DFT results

| compound | space group | theory | calculated minimum direct energy gap [eV] |
|---|---|---|---|
| Au2S | Pn-3m | HSE06@PBE | 2.696 |